Simulation summary

compound, space group, system, theory, remark, result
TiCoSi, P-62m, "Au substituting for Si (next to 6 Co and 3 Ti), 16.7% Au", AM05, "doubtful: the average over energy may be far from the value at the Fermi level itself, and can even change the other way", "near-Fermi-level density of states (DOS, window half-width ≈ 0.4 eV) 0.800 states/eV per atom"
ScCu9In2, C2/m, "neutral Cu vacancy (site 3 of 3), 36-atom cell", DFT (PBEsol), -, "near-Fermi-level density of states (DOS, window half-width ≈ 0.4 eV) 0.483 states/eV per atom"
MgAg2In, Fm-3m, -, OFR2, -, "near-Fermi-level density of states (DOS, window half-width ≈ 0.4 eV) 0.241 states/eV per atom"
Ni2Ir3La, P6/mmm, "substitutional Pd on the Ni site, 1/12 substitution", r²SCAN+rVV10, -, "near-Fermi-level density of states (DOS, window half-width ≈ 0.4 eV) 0.845 states/eV per atom"
Ag2Au, Fddd, "substitutional Pd on the Au site, 1/8 substitution", DFT (PBEsol), -, "near-Fermi-level density of states (DOS, window half-width ≈ 0.4 eV) 0.307 states/eV per atom"
Cu9NiLi2, P-3m1, -, DFT (PBEsol), -, "near-Fermi-level density of states (DOS, window half-width ≈ 0.4 eV) 0.367 states/eV per atom; shear modulus (VRH average) 44.67 GPa; modulus of elasticity (Hill average) 120.5 GPa; ΔE_mix vs. Pm-3m LiCu3 and Pm-3m NiCu3 -12.27 meV per atom; Poisson's ratio from the Hill-averaged bulk and shear moduli 0.349; polycrystalline longitudinal sound velocity 4.922 km s⁻¹"
Co3Mo4, Cmmm, "neutral Co-on-Mo antisite defect (14-fold site), 28-site supercell", DFT (PBEsol), -, "near-Fermi-level density of states (DOS, window half-width ≈ 0.4 eV) 1.171 states/eV per atom; spin polarization near E_F -0.44 %; net μ_spin per cell 0.490 Bohr magnetons; maximum local spin moment 0.227 Bohr magnetons"
ordered YTe0.5Se0.5, P4mm, "neutral Se vacancy, 32-site supercell", OFR2, -, "near-Fermi-level density of states (DOS, window half-width ≈ 0.4 eV) 0.522 states/eV per atom"
SnIn8Ca2, Cmmm, "substitutional Hf on the Ca site, 1/6 substitution", r²SCAN+SOC, -, "near-Fermi-level density of states (DOS, window half-width ≈ 0.4 eV) 0.461 states/eV per atom"
Sr4Pt3P, Pmm2, "Hf substituting for Sr (next to 4 P and 3 Pt), 1 in 16", HSE06 hybrid DFT, -, "near-Fermi-level density of states (DOS, window half-width ≈ 0.4 eV) 0.313 states/eV per atom"
alpha-copper(II) orthovanadate, -, "substitutional Co on the vanadium site, 1/4 substitution", DFT (PBEsol), -, "near-Fermi-level density of states (DOS, window half-width ≈ 0.4 eV) 0.402 states/eV per atom; maximum local spin moment 0.938 Bohr magnetons"
Cu2YSb2S2O4, I4/mmm, -, OFR2, -, "near-Fermi-level density of states (DOS, window half-width ≈ 0.4 eV) 0.305 states/eV per atom"
SnGa2NiAg2La3, Amm2, -, BEEF-vdW, -, "near-Fermi-level density of states (DOS, window half-width ≈ 0.4 eV) 0.737 states/eV per atom"
NiCoFeB3, Cm, -, N12, -, "near-Fermi-level density of states (DOS, window half-width ≈ 0.4 eV) 0.498 states/eV per atom; spin polarization near E_F -6.39 %; maximum local spin moment 0.831 Bohr magnetons"
Sr4Pd5Zn3, P-6m2, "In substituting for Zn (site 2 of 2), 1 in 9", OFR2, -, "near-Fermi-level density of states (DOS, window half-width ≈ 0.4 eV) 0.407 states/eV per atom"
Al2Ta5ZrC4, P-3m1, "substitutional Ti on the Ta site (site 3 of 3), 1/20 substitution", HSE06 hybrid DFT, -, "near-Fermi-level density of states (DOS, window half-width ≈ 0.4 eV) 0.229 states/eV per atom"
CaGeN, P4/nmm, "neutral Ge vacancy, 24-atom cell", optB88-vdW, -, "near-Fermi-level density of states (DOS, window half-width ≈ 0.4 eV) 0.201 states/eV per atom"
Hf2TaS5Te, P3m1, "neutral S vacancy (site 4 of 5), 36-atom cell", vdW-DF3-opt1, -, "near-Fermi-level density of states (DOS, window half-width ≈ 0.4 eV) 0.469 states/eV per atom"
ScFe3, R-3m, "neutral Sc vacancy (16-fold site), 36-atom cell", DFT (PBEsol), -, "near-Fermi-level density of states (DOS, window half-width ≈ 0.4 eV) 1.030 states/eV per atom; spin polarization near E_F -5.91 %; net μ_spin per cell 40.23 Bohr magnetons; maximum local spin moment 1.865 Bohr magnetons"
Al3Zn4CuLa2, P-4m2, "substitutional Cd on the Al site (4-fold site), 6.67% Cd-doped", mBEEF, -, "near-Fermi-level density of states (DOS, window half-width ≈ 0.4 eV) 0.451 states/eV per atom"
Nb4Ta2CN5, P-6m2, "neutral N interstitial, 48-site supercell", r2SCAN meta-GGA, -, "near-Fermi-level density of states (DOS, window half-width ≈ 0.4 eV) 0.175 states/eV per atom"
Al7Ni2Co5, P-1, "neutral Ni vacancy, 28-site supercell", DFT (PBEsol), doubtful: it relaxed to a cell whose proportions differ from the given one's by over 8%, "near-Fermi-level density of states (DOS, window half-width ≈ 0.4 eV) 0.489 states/eV per atom; net μ_spin per cell 0.000 Bohr magnetons; maximum local spin moment 0.000 Bohr magnetons"
Sr3MgIn, C2/c, -, TM, -, "near-Fermi-level density of states (DOS, window half-width ≈ 0.4 eV) 0.753 states/eV per atom"
Rh2V5Ta, P-4m2, "neutral Rh-on-vanadium antisite defect (site 1 of 2), 32-site supercell", HSE06 hybrid DFT, -, "near-Fermi-level density of states (DOS, window half-width ≈ 0.4 eV) 0.572 states/eV per atom"
RhIr5Hf6, P-1, "neutral Ir-on-Hf antisite defect (site 1 of 3), 24-site supercell", DFT-LDA, -, "near-Fermi-level density of states (DOS, window half-width ≈ 0.4 eV) 0.521 states/eV per atom"
CaPd2Zn2, I4/mmm, "neutral B interstitial, 30-atom cell", r²SCAN+SOC, -, "near-Fermi-level density of states (DOS, window half-width ≈ 0.4 eV) 0.348 states/eV per atom"
ZrHf2Al4C6, R-3m, "neutral interstitial H atom, 52-site supercell", r2SCAN meta-GGA, -, "near-Fermi-level density of states (DOS, window half-width ≈ 0.4 eV) 0.084 states/eV per atom"
La3NiSn, P63/mmc, -, r²SCAN+SOC, -, "near-Fermi-level density of states (DOS, window half-width ≈ 0.4 eV) 1.011 states/eV per atom"
Zn4Ag8La, I4/mmm, "substitutional Mg on the Ag site (12-fold site), 6.25% Mg-doped", r²SCAN+rVV10+SOC, -, "near-Fermi-level density of states (DOS, window half-width ≈ 0.4 eV) 0.386 states/eV per atom"
ordered TiTa2.5Nb0.5, I4/mmm, "neutral Ta-on-Ti antisite defect, 32-site supercell", r2SCAN meta-GGA, -, "near-Fermi-level density of states (DOS, window half-width ≈ 0.4 eV) 1.415 states/eV per atom"
Hf2Ti3C2N3, R-3m, "substitutional W on the Hf site, 1/8 substitution", r2SCAN meta-GGA, -, "near-Fermi-level density of states (DOS, window half-width ≈ 0.4 eV) 0.329 states/eV per atom"
CoSeS, P213, "substitutional O on the S site, 1/8 substitution", r2SCAN meta-GGA, -, "near-Fermi-level density of states (DOS, window half-width ≈ 0.4 eV) 0.741 states/eV per atom"